First-principles data

[vdW-DF3-opt2] C12H16NiO2S8 (P-1), at 4 GPa: hole eff. mass (directional harmonic avg.) = 1.283 m₀
[GGA-PBEsol] Cl6 Ga1 Y1 (R-3, no. 148): hole eff. mass (directional harmonic avg.) = 0.995 m₀, arithmetic mean of the Voigt and Reuss shear moduli = 19.08 GPa, Young's modulus E in the Hill approximation = 46.45 GPa, C11 = 46.55 GPa, C12 = 6.78 GPa
[r²SCAN] BaGa2GeO6 (R-3) (remark: doubtful): hole eff. mass (directional harmonic avg.) = 1.838 m₀
[r²SCAN] Al2 Ga1 In3 N6 (Cm, no. 8) (remark: doubtful): hole eff. mass (directional harmonic avg.) = 0.397 m₀
[HSE] cubic perovskite BaSiO3 (Pm-3m) (remark: doubtful): hole eff. mass (directional harmonic avg.) = 0.643 m₀
[TASK] SiO2 (P6322), -2.4% uniaxial strain along [0001], other dimensions held: hole eff. mass (directional harmonic avg.) = 1.622 m₀
[r²SCAN] C (C2/m, no. 12), uniaxially strained by -0.5% along [100]: hole eff. mass (directional harmonic avg.) = 0.492 m₀, strain energy per atom = 0.599 meV atom⁻¹, uniaxial stress (tension positive) = -5.865 GPa [experiment: unstrained C (diamond, Fd-3m): hole mass = 0.75 m_e (Hall effective mass)]
[MVS] Cd1 Hg1 Si2 Te8 Tl4 (P-42m, no. 111): hole eff. mass (directional harmonic avg.) = 0.506 m₀, median ħω of optical transitions = 4.217 eV
[r²SCAN] Be2 Mg1 S5 Zn2 (R3m, no. 160), biaxially strained by -2% in the (10-10) plane: hole eff. mass (directional harmonic avg.) = 0.572 m₀, strain energy per atom = 7.367 meV atom⁻¹, mean in-plane normal stress in the tension-positive convention = -3.254 GPa
[GGA-PBEsol] Ca2Ag2Bi2Se3S3 (Pm): hole eff. mass (directional harmonic avg.) = 0.686 m₀
[r2SCAN-L] C4H11NO2 (P21/c, no. 14), external pressure of 1.5 GPa: hole eff. mass (directional harmonic avg.) = 1.497 m₀
[HSE] Hf2 Li1 O6 Sc1 (R3, no. 146), in the LiScPb2O6 lattice (remark: doubtful): hole eff. mass (directional harmonic avg.) = 2.776 m₀
[r2SCAN+D3(BJ)] S1 Se1 (P1, no. 1), external pressure of 1.5 GPa (remark: doubtful): hole eff. mass (directional harmonic avg.) = 0.423 m₀
[vdW-DF3-opt1] C1 Cd1 N2 (R-3m, no. 166), -2.4% biaxial strain parallel to (0001), zero out-of-plane strain (remark: doubtful): hole eff. mass (directional harmonic avg.) = 0.760 m₀
[mBJ] Ga4PAsBiSb (Pm) (remark: doubtful: the gap is so narrow that the bands may be inverted): hole eff. mass (directional harmonic avg.) = 0.058 m₀
[PBEsol+D3] chalcopyrite CuGaS2, uniaxially strained by -3% along [110]: hole eff. mass (directional harmonic avg.) = 0.399 m₀ [experiment: unstrained CuGaS2 (chalcopyrite, I-42d): hole mass = 0.69 m_e]
[SOGGA] RbZn2Br5 (C2) (remark: doubtful): hole eff. mass (directional harmonic avg.) = 1.254 m₀
[r2SCAN+D3(BJ)-ATM] C3H4I2O2 (P21/c, no. 14), external pressure of 1.5 GPa: hole eff. mass (directional harmonic avg.) = 1.684 m₀
[GGA-PBEsol] F6 I1 Rb1 (R-3m, no. 166) (remark: doubtful): hole eff. mass (directional harmonic avg.) = 4.514 m₀
[LDA] C4H3BrN2 (P21/c, no. 14), external pressure of 1 GPa: hole eff. mass (directional harmonic avg.) = 1.503 m₀
[WC] 8H-SiC, biaxially strained by -2.4% in the (11-20) plane: hole eff. mass (directional harmonic avg.) = 0.584 m₀ [experiment: unstrained SiC (4H, P63mc): hole mass = 1 m_e (density-of-states)]
[r2SCAN+D3(BJ)-ATM] C10H8Br2Cl2N2Pd (P-1, no. 2), external pressure of 1 GPa (remark: doubtful): hole eff. mass (directional harmonic avg.) = 3.556 m₀
[vdW-DF2] Br2 C4 F6 Te1 (C2/c, no. 15), external pressure of 3 GPa: hole eff. mass (directional harmonic avg.) = 1.611 m₀
[r²SCAN] ordered Cs0.5K1.5S (I-42d, no. 122) (remark: doubtful): hole eff. mass (directional harmonic avg.) = 2.930 m₀
[AM05] Cd2 Hg1 Te5 Zn2 (I-4m2, no. 119): hole eff. mass (directional harmonic avg.) = 0.121 m₀
[LDA] Bi2 Ca1 O6 Si1 (R3, no. 146): hole eff. mass (directional harmonic avg.) = 1.531 m₀
[r²SCAN] Ag3AsO3 (R3c), +1.5% biaxial strain in the (0001) plane: hole eff. mass (directional harmonic avg.) = 1.098 m₀, strain energy per atom = 1.553 meV atom⁻¹, mean in-plane normal stress in the tension-positive convention = 1.286 GPa
[HSE] Cd1 Cl12 Cs4 Sc2 (R-3m, no. 166) (remark: doubtful): hole eff. mass (directional harmonic avg.) = 1.991 m₀
[r²SCAN] Ba2 Br6 K1 Na1 (R3, no. 146) (remark: doubtful): hole eff. mass (directional harmonic avg.) = 1.638 m₀
[TASK] C4H4N8 (P21/c, no. 14), external pressure of 4 GPa (remark: doubtful): hole eff. mass (directional harmonic avg.) = 2.283 m₀
[rVV10] C4H9NO4Se (Pc, no. 7): hole eff. mass (directional harmonic avg.) = 2.252 m₀
[LDA] O4 Ru1 (C2/c, no. 15) (remark: doubtful): hole eff. mass (directional harmonic avg.) = 4.023 m₀